DFT results

WFe2Ni in I-4m2 | r²SCAN | resistivity times mean free path along worst axis: 11.7 ×10⁻¹⁶ Ω m² | spin polarisation of current: -13 %
hafnium carbodiimide in Pbcn | r2SCAN+SOC | valence spin splitting: 0.00 meV | valence spin splitting coefficient α: 0.00 eV Å | conduction spin splitting: 0.00 meV | conduction spin splitting coefficient α: 0.00 eV Å